First-principles data

Crystal & Symmetry & Theory & CBM effective mass [m₀] \\
\hline
Po$_3$Ra$_2$Sr & P-3m1 & HSE06 & 0.35 \\